Simulation summary

Task: estimate the PBE+D3(BJ) result for a sheet of HfTiSe2Te2 (space group P2/m) (2-layer).
Answer: mean distance to the nearest neighbour 2.656 Å, height between the outermost atoms 10.03 Å and mean spacing of the layers 6.380 Å

Task: estimate the PBE result for a (001) film of Cu2Sb (copper antimonide) (roughly 12 Å in thickness, outermost Sb sites occupied by As).
Answer: mean distance to the nearest neighbour 2.562 Å, height between the outermost atoms 9.408 Å and distance from a replaced site to the nearest atom of the rest of the film 2.574 Å

Task: estimate the PBE result for the (11-20) surface of Na3Cl2Br (space group P-6m2) (6.0 Å film).
Answer: mean distance to the nearest neighbour 2.725 Å, distance between the film's outermost nuclei 4.352 Å and shortest distance between two atoms 2.642 Å

Q: What does PBEsol give for a (100)-oriented Cs5ClBr4 surface (space group I4/m) (11.3 Å thick)?
A: The mean distance to the nearest neighbour is 3.447 Å, the distance between the film's outermost nuclei is 10.12 Å and the shortest distance between two atoms is 3.372 Å.